{"formula": "SrAl4O7 (strontium dialuminate)", "sg": "Pmn21", "xc": "DFT-r2SCAN", "highest phonon frequency [cm-1]": 978, "highest longitudinal phonon frequency at gamma [cm-1]": 978, "mean phonon frequency [cm-1]": 455, "Debye temperature of the mean phonon frequency [K]": 873, "widest phonon gap [cm-1]": 35, "zero point energy [meV/atom]": 84.6}
{"formula": "Sr2BaTe3", "sg": "P-3m1", "xc": "r2SCAN+rVV10", "highest phonon frequency [cm-1]": 160, "highest longitudinal phonon frequency at gamma [cm-1]": 160, "mean phonon frequency [cm-1]": 92, "Debye temperature of the mean phonon frequency [K]": 177, "widest phonon gap [cm-1]": 0, "zero point energy [meV/atom]": 17.2}
{"formula": "Pd2OF2", "sg": "I41/amd", "xc": "DFT-r2SCAN", "highest phonon frequency [cm-1]": 703, "highest longitudinal phonon frequency at gamma [cm-1]": 703}
{"formula": "CHKN2", "sg": "P212121", "xc": "r2SCAN+rVV10", "highest phonon frequency [cm-1]": 3310, "mean phonon frequency [cm-1]": 722, "Debye temperature of the mean phonon frequency [K]": 1385, "widest phonon gap [cm-1]": 1066, "zero point energy [meV/atom]": 134.3, "isochoric specific heat at 298 K [J/(g K)]": 0.968}
{"formula": "rutile-type rhodium dioxide", "xc": "DFT-r2SCAN", "remark": "may be too low, without LO-TO splitting", "highest phonon frequency [cm-1]": 734}
{"formula": "layered perovskite distrontium ruthenate", "sg": "I4/mmm", "xc": "DFT-r2SCAN", "remark": "has imaginary modes; may be too low, without LO-TO splitting", "highest phonon frequency [cm-1]": 761}
{"formula": "PbBi2Nb2O9", "sg": "Cmc21", "xc": "DFT-r2SCAN", "highest phonon frequency [cm-1]": 883, "mean phonon frequency [cm-1]": 303, "Debye temperature of the mean phonon frequency [K]": 582, "widest phonon gap [cm-1]": 0, "zero point energy [meV/atom]": 56.4, "isochoric specific heat at 298 K [J/(g K)]": 0.297}
{"formula": "CuNiSb2", "sg": "P-3m1", "xc": "DFT-r2SCAN", "highest phonon frequency [cm-1]": 237, "mean phonon frequency [cm-1]": 135, "Debye temperature of the mean phonon frequency [K]": 260, "widest phonon gap [cm-1]": 9, "zero point energy [meV/atom]": 25.2, "isochoric specific heat at 298 K [J/(g K)]": 0.262}